DFT results

Zr2Ga3 (Fdd2), dilute Bi solute
functional: r²SCAN
remark: it replaces Ga
enthalpy of solution at saturation: 0.87 eV
volume change: 11.7 Å³ per solute atom

La₅Sn₂O₁₂ (C2/m, #12), (112̄) slab, SnO₄-terminated, with O and 5 La beneath
functional: r²SCAN
vacuum work function: 5.23 eV

PbIn₂S₄ (Pnma, #62), (101) slab, S-terminated, with InS, S and PbS beneath, from the bulk band edges
functional: HSE06
ionization energy: 6.85 eV

LiBa₂GaS₄ (P2₁/m, #11), (104̄) slab, terminated by a half-occupied layer of LiBa₂GaS₄, with LiBa₂GaS₄ beneath, from the bulk band edges
functional: r2SCAN+rVV10
ionization energy: 4.60 eV

PtCrTe₄ (P2/m, #10)
functional: r2SCAN+rVV10
layer exfoliation energy: 28.6 meV/Å²
exfoliation energy E_exf: 131 meV per atom
E_exf (unrelaxed layer): 37.8 meV/Å²
density of states D(EF) of the free-standing layer: 0.24 per eV per atom
monolayer work function: 5.22 eV

HoMoB₄ (Pbam, #55), H in an interstitial position
functional: r2SCAN with HSE06 band edges
remark: 4f levels left out
(+/0) charge transition level above the VBM: 0.50 eV
(+/0) charge transition level below the CBM: 0.01 eV

Y₂MgZn₄ (C2/m, #12), (010) slab, Y₂MgZn₄-terminated, with Y₂MgZn₄ beneath
functional: r²SCAN
direction-averaged surface stress (tensile positive): 1.3 N/m

C₂H₁₀N₂O₆P₂Zn₂ (P2₁/c, #14), missing H atom, site 4e at 0.14 0.58 0.93
functional: r2SCAN+rVV10 with HSE06 band edges
remark: further charges may be stable
ZPL position for electron capture by a center of charge +1: 4.30 eV
relaxation energy for electron capture in charge state +1: 2.24 eV
mean phonon energy Eph for capture of an electron by the +1 charge state: 100 meV
lower limit of the Huang-Rhys parameter for electron capture at q = +1: 22.4
classical electron capture barrier ΔEb (initial charge +1): 0.47 eV
Eem (radiative e⁻ capture, initial charge +1): 2.06 eV

wurtzite-stannite CZGeS, (120) slab, CuS-terminated, with ZnS and CuS beneath
functional: r²SCAN
surface formation energy: 0.33 J/m²

SrVSi₂O₇ (Cmcm, #63)
functional: r2SCAN+U
calculated E_gap: 2.79 eV

3C-SiC (F-43m), C on Si's site next to N on C's site
functional: r²SCAN
binding energy for (C(Si)–N(C))• formed from C(Si)× + N(C)• (positive means attraction): 0.17 eV

CaCu₂O₃ (Pmmn, #59), (001) slab, Ca-terminated, with O beneath, from the bulk band edges
functional: r²SCAN
remark: The ionisation energy lies outside the usual range, so it may be wrong
ionization energy: 1.75 eV